r2SCAN meta-GGA run on TiMo₄ in R3̄m finished: frequency of the lowest Γ-point optical mode (negative values denote imaginary frequencies) = 205.1 cm-1